Computed values

## copper replacing aluminum at a Σ5 (310)[001] symmetrical tilt boundary in CsCl-structured NiAl, solute concentration per unit boundary area: 1.29 nm⁻²
RPBE results
remark: not checked against measurements
minimum E_seg with respect to an equivalent bulk NiAl site (negative if bound): -0.46 eV